{"formula": "4H-SiC", "sg": "P63mc", "case": "carbon–fluorine complex (CSi–FC), on the hexagonal site of Si and the quasi-cubic site of C, magnetic moment 0 μB at charge +3 and 1 μB at charge +2, metastable configuration at charge +3", "xc": "DD-r²SCAN + one-dimensional multiphonon theory with HSE06 coupling", "remark": "the repulsion is overstated; such values missed their lab check badly, and real capture can be far faster", "direct multiphonon hole capture cross-section at 300 K, charge state +2 [cm²]": 5.8e-22}
{"formula": "HfZrO4", "sg": "Pc", "case": "nitrogen interstitial defect (N(i)), total magnetic moment 1 μB for q = -2 and 0 μB for q = -3", "xc": "r²SCAN + one-dimensional multiphonon theory with HSE06 coupling", "remark": "one charge is never the lowest (negative U); the same atoms are lower as another defect; the host also self-traps holes; other routes probably dominate; such values missed their lab check badly, and real capture can be far faster", "direct multiphonon hole capture cross-section at 300 K, charge state -3 [cm²]": 2.5e-17}
{"formula": "HfO2", "sg": "Pca21", "case": "carbon dopant on an oxygen site (CO), on O bonded to 4 Hf at 2.18 Å on average, magnetization 0 μB per cell at charge +4 and 1 μB per cell at charge +3, not the lowest-energy form at charge +4", "xc": "DD-r²SCAN + one-dimensional multiphonon theory with HSE06 coupling", "remark": "it has rearranged away from the named sites; the repulsion is overstated; depends on where the coupling is taken; such values missed their lab check badly, and real capture can be far faster", "direct multiphonon hole capture cross-section at 300 K, charge state +3 [cm²]": 8.7e-22}
{"formula": "corundum (Al2O3)", "case": "silicon–hydrogen complex (Si(Al)–H(i)), μ_tot(q = -1) = 1 μB, μ_tot(q = -2) = 0 μB, q = -1 in a metastable atomic configuration", "xc": "HSE06 + one-dimensional multiphonon theory", "remark": "it has rearranged away from the named sites; such values missed their lab check badly, and real capture can be far faster", "electron-capture cross section of the -1 charge state at 300 K, direct multiphonon process [cm²]": 5.4e-16, "electron-capture cross section of the -1 charge state at 150 K, direct multiphonon process [cm²]": 1.5e-16, "electron-capture cross section of the -1 charge state at 450 K, direct multiphonon process [cm²]": 9.3e-16, "direct multiphonon rate coefficient for electron capture at T = 300 K into the defect with initial charge q = -1 [cm³/s]": 1e-08, "thermal activation energy of σn near 300 K, electron capture at q = -1 [eV]": 0.04}
{"formula": "anatase (TiO2)", "case": "magnesium dopant on a titanium site (MgTi), total magnetic moment 1 μB for q = +1 and 0 μB for q = 0", "xc": "r²SCAN + one-dimensional multiphonon theory with HSE06 coupling", "remark": "the same atoms are lower as another defect; other routes probably dominate; such values missed their lab check badly, and real capture can be far faster", "electron-capture cross section of the +1 charge state at 300 K, direct multiphonon process [cm²]": 1e-21}
{"formula": "wurtzite GaN", "sg": "P63mc", "case": "Li on Ga's site next to Zn on Ga's site, net spin 1 μB at charge -2 and 0 μB at charge -3", "xc": "HISS + one-dimensional multiphonon theory with HSE06 coupling", "remark": "the pair isn't bound at some charges; from an extrapolated curve; other routes probably dominate; such values missed their lab check badly, and real capture can be far faster", "direct multiphonon hole capture cross-section at 300 K, charge state -3 [cm²]": 1.2e-21}
{"formula": "Si", "case": "bismuth–bismuth complex (BiSi–BiSi), total magnetic moment 1 μB for q = +1 and 0 μB for q = 0", "xc": "DD-r²SCAN + one-dimensional multiphonon theory with HSE06 coupling", "remark": "one charge is never the lowest (negative U); it has rearranged away from the named sites; the pair isn't bound at some charges; one vibration describes it poorly; from an extrapolated curve; such values missed their lab check badly, and real capture can be far faster", "direct multiphonon hole capture cross-section at 300 K, charge state 0 [cm²]": 2e-24}